Computed values

r2SCAN+SOC gives La2Bi2Ti3O12 (lanthanum bismuth titanium oxide) in I4/mmm, no. 139 a valence-band spin splitting of 0.00 meV, a k-linear spin-splitting coefficient of the valence band of 0.00 eV Å, a spin splitting of the conduction band of 0.00 meV and a spin-splitting parameter α of the conduction band of 0.00 eV Å.
r2SCAN+SOC predicts that C7H4N2O2Se in P2_1, no. 4 has a valence-band spin splitting of 0.00 meV and a spin splitting of the conduction band of 0.00 meV.
r2SCAN+SOC predicts that ordered Sr0.5Ca0.5At2 in P2/m, no. 10 has a valence-band spin splitting of 0.00 meV, a k-linear spin-splitting coefficient of the valence band of 0.00 eV Å, a spin splitting of the conduction band of 0.00 meV and a spin-splitting parameter α of the conduction band of 0.00 eV Å.
r2SCAN+SOC gives LiRh(SO4)2 in C2/m a valence-band spin splitting of 0.00 meV, a k-linear spin-splitting coefficient of the valence band of 0.00 eV Å, a spin splitting of the conduction band of 0.00 meV and a spin-splitting parameter α of the conduction band of 0.00 eV Å.